Crystal & Symmetry & Case & Method & Remark & Result \\
\hline
Ag & Fm-3m & Al on Ag's site at the coherent twin boundary on (111), relative to its site in the bulk & RPBE on rescaled r2SCAN geometries (VASP) & not checked against measurements & segregation energy in a hexagonally stacked layer 0.0 Å from the fault centre -0.016 eV; site energy at 2.4 Å from the fault center (cubic stacking) 0.001 eV \\
reaction Ir(C2H4)2(acac)* → Ir(CH3C(O)CC(CH3)O)(C2H4)2* + H* on Ir(111) precovered with 11.2 Al per nm² & - & 1.61 nm² cell, acac: acetylacetonate & RPBE//rev-vdW-DF2 & the barrier may be too high, as the path starts above the reactants' lowest state; the surface itself rearranges; the search may have missed a lower arrangement of the layer; the clean surface's value is doubtful; it binds differently on the clean surface & change in apparent activation energy relative to the clean surface, both measured from the gas phase -0.29 eV \\
Si$_{2}$Cl$_{6}$ on Si-terminated NbSi$_{2}$(10$\bar{1}$2) with 5.2 Br atoms per nm² preadsorbed & - & A = 1.53 nm² & rev-vdW-DF2 & the surface itself rearranges & net QTAIM charge on the adsorbate -0.03 e; ΔΦ$_{ads}$ -0.11 eV; highest harmonic vibrational frequency of the adsorbate 594 cm⁻¹ \\
In-Ga-Zn oxide (amorphous, 2:1:3 metal atomic ratio) & - & Zn atom (neighbours O at 1.93, 1.95, 2.08, 2.20 and 2.39 Å; nearest metal Zn at 2.95 Å; 2.58 Å from the defect) at interstitial H (charge +1; as a hydroxyl; nearest metals Zn at 2.6 Å, Ga at 2.8 Å, In at 2.8 Å, In at 2.8 Å and Ga at 2.9 Å) & LAK ΔSCF on r2SCAN geometries & not checked against measurements; a learned potential made the glass; includes a lasting rearrangement of the glass; without the cell's charged background, about 0.2 eV higher per unit of positive charge & E$_{B}$(Zn 2p) − ⟨E$_{B}$(Zn 2p, defect-free film)⟩ 0.02 eV \\
amorphous indium gallium oxide with an atomic In:Ga ratio of 2:1 & - & In atom (bonded to 6 O; to 5 O without the defect; 2.72 Å from the defect) at an O vacancy holding one H (charge +1; as H on metal; the missing O was bonded to 2 In and 2 Ga; nearest metals Ga at 1.8 Å, Ga at 2.6 Å, In at 2.7 Å, Ga at 3.5 Å and Ga at 3.5 Å) & r2SCAN meta-GGA & not checked against measurements; a learned potential made the glass; includes a lasting rearrangement of the glass; without the cell's charged background, about 0.2 eV higher per unit of positive charge; with the core hole its sign may differ & initial-state ΔBE(In 1s) vs. the In mean in the defect-free film 0.45 eV; initial-state chemical shift of the In 1s XPS binding energy from the same atom's defect-free value -0.06 eV \\
H interstitial in amorphous In-W-O (In:W = 14:1) & - & mean over samples & HSE06 (relaxed in HSE06) & a learned potential made the glass; the activation energy is too high, to judge by measurements on In-Ga-Zn oxides & long-range diffusion barrier relative to the most stable site, q = +1 1.31 eV \\
Ge-O bond breaking by HF(aq) in GeO$_{2}$ modeled as a Ge(OH)$_{3}$-OGe(OH)$_{3}$ cluster & - & plus 6 explicit H2O, etchant conc. 1 M, proceeding associatively & r2SCAN-D4/SMD//B3LYP-D4 & this method missed its lab check; the change with temperature is unreliable & log10 of the reaction rate per bond in 1/s from the Eyring equation at 80 °C with 1 M etchant 9.5 \\
bare Ge(100), with buckled dimers (p(2×2)) & - & C atom (in C8H24N4Ta; bonded to 3 H and N; one of 8 alike) of reacted Ta(NMe2)5 (split into C8H24N4Ta (on Ge) and C2H6N (on Ge)), coverage 0.78 per nm² & PBEsol ΔSCF on r2SCAN+rVV10 geometries & its lab check passed, but had no case like this; other products may be lower & E$_{B}$(C 1s) (adsorbate-free surface E$_{vac}$ = 0, calibrated to one experimental line) 290.97 eV \\
hydroxylated (001) surface of monoclinic HfO$_{2}$ with 7.6 bridging OH groups per nm² & - & band of the antisymmetric Hf-O stretch of OH bonded to three Hf (mixed with the antisymmetric Hf-O stretch of OH bonded to two Hf; one mode per cell) at the reacting site after the step O-H* + HfCl4 → O-HfCl3* + HCl, simulation cell of 1.1 nm² & r2SCAN+rVV10 & such values missed their lab check in r2SCAN+rVV10; the product may have lower forms; less sure, as it couples to atoms that were held & wave number (harmonic) 415 cm⁻¹; harmonic frequency with H replaced by D 380 cm⁻¹ \\
zirconium(III) nitride (ZrN) & #225 & uniaxial tension along [111] superimposed on a constant hydrostatic tensile stress of 2 GPa, other stress components relaxed, stress and strain relative to the hydrostatic state & r2SCAN meta-GGA & past the first instability in r2SCAN & min. phonon freq. (20% tensile strain, small-supercell q-points, excl. Γ acoustic modes, imaginary if < 0) -3.01 THz; min. phonon freq. (22.5% tensile strain, small-supercell q-points, excl. Γ acoustic modes, imaginary if < 0) -5.37 THz; min. phonon freq. (25% tensile strain, small-supercell q-points, excl. Γ acoustic modes, imaginary if < 0) -7.01 THz; min. phonon freq. (37.5% tensile strain, small-supercell q-points, excl. Γ acoustic modes, imaginary if < 0) -11.93 THz \\
monoclinic zirconium(IV) oxide & - & Cu-on-Zr substitution, spin-polarized, total moment 1 μB at charge state -2 and 0 μB at charge state -3 & HSE06 hybrid DFT & - & mass-weighted displacement ΔQ between charge states -2 and -3 2.38 amu^½ Å; largest atom displacement on changing charge state, -2/-3 0.29 Å \\
α-quartz silicon(IV) oxide & - & complex formed by the Na interstitial and a Mg-on-Si substitution, charge 0, spin 1/2, about C1 symmetry, nucleus: O with 1 Si at 1.61 Å, 1 Mg at 1.92 Å and 1 Na at 2.43 Å, 2.34 Å from the atom with the most spin & DD-PBE0 on HSE06 geometries & - & Fermi contact hyperfine coupling a$_{iso}$ of ¹⁷O -64.1 MHz; A$_{dip}$(¹⁷O) (A∥ = A$_{iso}$ + 2A_dip) -67.8 MHz; quadrupolar coupling constant χ of oxygen-17 -6.27 MHz; Voronoi spin population of the atom 0.411 electrons \\
wurtzite-type ZnO with beryllium substituted on 25% of the cation sites & - & Zn$_{36}$Be$_{12}$O$_{48}$ SQS (one configuration), (0001) film strained biaxially by -2%, homogeneous +P to -P or reverse switching through the layered hexagonal structure & HSE06 on r2SCAN+rVV10 geometries & not checked against measurements & polarization switching barrier 264.1 meV per formula unit \\
a-HfO$_{2}$/ML-MoS$_{2}$ & - & O dangling bond (backed by three Hf) (charge -1; 1.5 Å into the amorphous HfO2 from the interface; nearest its centre are O at 0.0 Å, Hf at 2.1 Å and Hf at 2.2 Å) in a stack & PBEsol on HSE06+D3(BJ) geometries & atoms' shifts narrowly missed their lab check; one small model of the interface & defect-induced O 1s BE shift without final-state effects (one atom 2.6 Å from the defect center, higher signed value of the 2 site types there) -0.13 eV; defect-induced initial-state O 1s core-level shift for one atom 2.7 Å from the defect center -0.26 eV; defect-induced initial-state O 1s core-level shift for one atom 3.0 Å from the defect center -0.24 eV; defect-induced initial-state S 2p core-level shift for one atom 3.2 Å from the defect center -0.21 eV; defect-induced initial-state O 1s core-level shift for one atom 3.4 Å from the defect center -0.12 eV; defect-induced initial-state S 2p core-level shift for one atom 3.8 Å from the defect center -0.15 eV \\
trigonal Te & P3121 & interstitial Fe & HSE06 hybrid DFT & an unsure finite-size correction; a lower state may be missing; a charge may not be stable; this method missed its lab check on levels & ZPL energy for electron capture by the +2 charge state 0.34 eV; relaxation energy for electron capture in charge state +2 0.20 eV; average phonon energy ⟨ħω⟩ for electron trapping at a defect of charge +2 8 meV; lower bound on the Huang–Rhys factor S for electron capture in charge state +2 25.6; classical barrier for nonradiative electron capture in the +2 charge state 0.02 eV \\
step RuCl₂(CO)₃* → RuCl(CO)₃* + Cl* on Cl-precovered CsCl-type RuSi(110) (Ru/Si termination, 5.1 Cl nm⁻²) & - & 0.97 nm² cell & r2SCAN+rVV10//rev-vdW-DF2 & the same calculation in rev-vdW-DF2 missed its lab check on clean surfaces' barriers; the surface itself rearranges; an adsorbed state may be short-lived; the layer rearranges into a higher form than its reference, and a lower one may exist & E$_{TS}$ − E$_{IS}$, with the adsorbed reactant as initial state 0.16 eV \\